We ran r2SCAN on Cu13Ga2 (P-1) and found that its average volume per atom is 11.8 Å³/atom.
We ran r2SCAN on La7Y (Fm-3m) and found that its average volume per atom is 36.6 Å³/atom.
We ran r2SCAN on hexagonal Fe3Mn (P63/mmc) and found that its average volume per atom is 12.0 Å³/atom.
When C8H7Br2NO (P21/c) is calculated with r2SCAN+rVV10, the average volume per atom is 11.2 Å³/atom.
When tetragonal CoNb2 (I4/mcm) is calculated with r2SCAN, the average volume per atom is 15.4 Å³/atom.
When tetragonal Pt12NbY3 (P4/mmm) is calculated with r2SCAN, the average volume per atom is 16.8 Å³/atom.
We ran r2SCAN on Ba5Pd2AlO11 (Pnma) and found that its average volume per atom is 15.8 Å³/atom.
When rhombohedral NbSb3P6O24 (R3) is calculated with r2SCAN, the average volume per atom is 13.9 Å³/atom.
We ran r2SCAN on monoclinic La6Ge2N (P21/c) and found that its average volume per atom is 29.8 Å³/atom.
We ran r2SCAN on hexagonal Ga3RhMg2 (P63/mmc) and found that its average volume per atom is 16.4 Å³/atom.
We ran r2SCAN+U on rhombohedral V3Tl2RbF12 (R-3m) and found that its average volume per atom is 16.2 Å³/atom.
We ran r2SCAN on monoclinic Sn6Pd3Ni (P21/c) and found that its average volume per atom is 20.7 Å³/atom.